PET-OMAD-S+D3(BJ) (machine-learned potential) predicts that tetragonal CHN (at 0.5 GPa) has a volume of 11.6 Å3/atom.
HSE06 gives Ca3SbBrCl2 in P4/mmm a volume of 31.3 Å3/atom.
r2SCAN gives Ir2AuCu21 in P2/m a volume of 12.0 Å3/atom.
PBEsol gives TaNbCo4Mo2 in P-4m2 a volume of 13.1 Å3/atom.
r2SCAN gives Hf5WZn2 in I4/mmm a volume of 19.1 Å3/atom.
SOGGA gives Sr2CuMnO3Se in P4/nmm a volume of 14.8 Å3/atom.
r2SCAN gives BaSr2Hg4 in Immm (-4.5% (001) biaxial strain) a volume of 31.6 Å3/atom.
r2SCAN+rVV10 predicts that Ta4ReTe10 in Cm (+2% (001) biaxial strain) has a volume of 27.6 Å3/atom.
PBEsol predicts that CsTlNaYCl6 in F-43m has a volume of 29.4 Å3/atom.
PBEsol predicts that LaLi3Al2 in P6/mmm (uniaxially strained by -0.5% along [11-20]) has a volume of 20.6 Å3/atom.
PET-MAD-S 1.6 (machine-learned potential) gives Y2Ni8SiGe in Immm a volume of 13.5 Å3/atom.
PBEsol predicts that Fe3Co2Zn3 in R3m (at 3 GPa) has a volume of 11.2 Å3/atom.